Compound, Case, Theory, Remark, Result
freestanding (011)-oriented monoclinic HfO₂ (P21/c) thin film with a thickness of 8 cation layers, each face with 3 extra O in peroxide form per 37 Å² surface cell, r2SCAN+rVV10, not checked against measurements, "effective coordination number in cation layer 1 (counted from the surface, mean of both faces) 7.3; effective coordination number in cation layer 2 (counted from the surface, mean of both faces) 6.8; effective coordination number in cation layer 3 (counted from the surface, mean of both faces) 6.8; effective coordination number in cation layer 4 (counted from the surface, mean of both faces) 6.8"
a free-standing (111) film of 4 cation layers cut from brookite (Pbca) TiO2, "indexed on a 9.2 × 5.4 × 5.1 Å cell, with 4 HF taken up on each face per 74 Å² cell", r2SCAN+rVV10, not checked against measurements, "effective coordination number in cation layer 1 (counted from the surface, mean of both faces) 5.4; effective coordination number in cation layer 2 (counted from the surface, mean of both faces) 5.8"
"unsupported w-GaN(0001) film (P6_3mc, 6 cation layers)", "(2×2) surface cell of 35 Å², F⁻ added to the positive face and H⁺ to the negative face, 1 of each", r2SCAN+rVV10, "not checked against measurements; the relaxation didn't fully converge; without spin, though a triplet is lower in r2SCAN+rVV10; it may have no barrier to the lower form; only metastable", effective coordination number in cation layer 1 (counted from the polarization's positive face) 3.2; effective coordination number in cation layer 2 (counted from the polarization's positive face) 3.9; effective coordination number in cation layer 3 (counted from the polarization's positive face) 3.9; effective coordination number in cation layer 4 (counted from the polarization's positive face) 3.9; effective coordination number in cation layer 5 (counted from the polarization's positive face) 3.9; effective coordination number in cation layer 6 (counted from the polarization's positive face) 3.8
free-standing (100) film of 6 cation layers cut from body-centred tetragonal (P42/mnm) ZnO, "orientation referred to a 5.5 Å × 5.5 Å × 3.3 Å cell, 2×1 periodic cell, after adsorption of 2 H₂O per 36 Å² on each face", r2SCAN+rVV10, not checked against measurements, "effective coordination number in cation layer 1 (counted from the surface, mean of both faces) 3.9; effective coordination number in cation layer 2 (counted from the surface, mean of both faces) 4.0; effective coordination number in cation layer 3 (counted from the surface, mean of both faces) 4.0"